Computed values

Ag2Cr3SbS8 (#166) by r²SCAN => magnetic moment per atom 0.00 μB/atom
CaAgAu2 (#63) by r²SCAN => worst-axis resistivity scaling figure of merit ρ_0 × λ 16.3 ×10⁻¹⁶ Ω m²
K3TaSe2S2 (#42) by r2SCAN+rVV10 => computed smallest direct band-gap energy E_g,dir 2.57 eV, computed band gap including spin-orbit coupling 2.53 eV
Ba6AlSb2 (#189) by r2SCAN+rVV10 => density of states at the Fermi level with spin-orbit coupling 0.57 per eV per atom
HfNbIn2 (#123) by r²SCAN => ratio of absorption cross-section to particle volume for a small sphere suspended in water at wavelengths of 400 to 700 nm 15 μm²/μm³, ratio of absorption cross-section to particle volume for a small sphere suspended in water at wavelengths of 700 to 1350 nm 6.9 μm²/μm³
strontium germanate (#14) by r²SCAN => avg. Bader charge (Sr) 1.66 e, avg. Bader charge (Ge) 2.43 e, avg. Bader charge (O) -1.37 e
Y3SbO7 (P-1) by r²SCAN => ΔH_f -3.24 eV per atom
LaRhPd4 (#65) by r²SCAN => occupation n_4d per Pd atom 9.2, occupied Pd 4d band centre relative to E_F -2.84 eV
MoCrAs3 (#12) by r²SCAN => ΔH_f -0.23 eV per atom
WPd6Cu5 (#65) by r²SCAN => volume per atom 13.6 A^3/atom
palladium dioxide (#64) by r²SCAN => bandgap (r2SCAN, SOC not included) 1.26 eV
MnTh2N3 (#71) by r²SCAN => principal EFG component V_zz at the Mn site -3.31 ×10²¹ V/m², Mn quadrupolar asymmetry parameter η_Q 0.49, magnitude of e²qQ/h at the Mn site 26.4 MHz, highest ν_NQR(Mn) 7.59 MHz, principal EFG component V_zz at the Th site 6.67 ×10²¹ V/m², Th quadrupolar asymmetry parameter η_Q 0.71